First-principles data

Calculations on gaseous RuMeF (name: fluoro(methyl)ruthenium) with CCSD(T)//ωB97X-D3(BJ) (remark: not checked against measurements; spin-contaminated) yield an ionization energy without geometry relaxation of 9.48 eV.
With ωB97M-V//ωB97X-D3(BJ), we obtain for gaseous H2O2 (name: hydrogen peroxide) an ionization energy without geometry relaxation of 11.56 eV and an adiabatic ionization potential of 10.45 eV.
Calculations on gaseous Bi(SH) (name: (sulfanyl)bismuth) with PBE0-D3(BJ)//ωB97X-D3(BJ) (remark: not checked against measurements) yield an ionization energy without geometry relaxation of 7.77 eV, an adiabatic ionization potential of 7.78 eV, a vertical electron affinity (VEA) of 1.30 eV, an adiabatic electron affinity of 1.41 eV and a VDE of the anion of 1.41 eV.
With PBE0-D3(BJ)//ωB97X-D3(BJ), we obtain for gaseous CoF(NH2) (name: amidofluorocobalt) (remark: not checked against measurements) an ionization energy without geometry relaxation of 9.27 eV, a vertical electron affinity (VEA) of 1.24 eV, an adiabatic electron affinity of 1.33 eV and a VDE of the anion of 1.50 eV.
Calculations on gaseous SiCl3(NMe2) (name: trichloro(dimethylamino)silane) with r2SCAN-D4//ωB97X-D3(BJ) (remark: not checked against measurements) yield an ionization energy without geometry relaxation of 8.86 eV, an adiabatic ionization potential of 8.28 eV, an adiabatic electron affinity of 0.39 eV and a VDE of the anion of 2.40 eV.
With ωB97M-V//ωB97X-D3(BJ), we obtain for gaseous RhCl2(OH) (name: dichloro(hydroxo)rhodium) (remark: not checked against measurements; a ground state's spin is unsure) an ionization energy without geometry relaxation of 10.02 eV, an adiabatic ionization potential of 9.94 eV, a vertical electron affinity (VEA) of 2.56 eV and an adiabatic electron affinity of 3.71 eV.
With ωB97M-V//ωB97X-D3(BJ), we obtain for gaseous ClF3 (name: chlorine trifluoride) (remark: not checked against measurements) an ionization energy without geometry relaxation of 12.80 eV, an adiabatic ionization potential of 12.38 eV, a vertical electron affinity (VEA) of 1.08 eV and an adiabatic electron affinity of 3.47 eV.
Calculations on gaseous CH3CF=CH2 (name: 2-fluoropropene) with ωB97M-V//ωB97X-D3(BJ) yield an ionization energy without geometry relaxation of 9.79 eV and an adiabatic ionization potential of 9.40 eV.